Calculated properties

Task: estimate the r2SCAN meta-GGA result for the (111) ISF in cubic InSb (space group F-43m) (under 3% compressive strain along the plane's normal, counting the work against that constant stress) (remark: not checked against measurements).
Answer: planar fault energy 43.8 mJ/m²